{"formula": "tetragonal Nb2RhCo2", "sg": "P4/mbm", "case": "Ag_Rh center, 1 of 6 replaced", "xc": "SG4", "electronic DOS in a window of about ±0.4 eV centered on the Fermi energy [states/eV per atom]": 0.805}
{"formula": "Mo15Si2Sb10", "sg": "Cm", "case": "close pair", "xc": "r2SCAN+SOC", "remark": "doubtful: it includes the strain energy of another functional's geometry", "binding energy E_b of the defect pair (negative for attraction) [eV]": -0.076}
{"formula": "MnCo2Al", "case": "(110)-oriented film, thickness ≈ 10 Å, Si substituted for the outermost Al", "xc": "r2SCAN meta-GGA", "total magnetic moment per atom [Bohr magnetons per atom]": 1.30}
{"formula": "tetragonal ordered In0.125Ga0.625Al0.25N", "sg": "P-4m2", "case": "neutral Al_i center, 32 atoms per supercell, pure elements as reference", "xc": "optB88-vdW", "remark": "doubtful: it includes the strain energy of another functional's geometry", "E_form [eV]": 6.05}
{"formula": "tetragonal Ti2Pd2InBi", "sg": "I-42d", "xc": "DFT (PBEsol)", "θ_D^el [K]": 272.5}
{"formula": "orthorhombic TaNbGe(001)", "sg": "Pnma", "case": "8.4 Å thick", "xc": "DFT (PBEsol)", "surface formation energy [J/m^2]": 2.42}
{"formula": "monoclinic Zr5N5O2", "sg": "C2/m", "case": "neutral N_i center, periodic cell with 36 atoms", "xc": "DFT (PBEsol)", "electronic DOS in a window of about ±0.4 eV centered on the Fermi energy [states/eV per atom]": 0.095}
{"formula": "triclinic Rh4MnNiSe12", "sg": "P-1", "xc": "DFT (PBEsol)", "volume per atom [Å3/atom]": 18.1}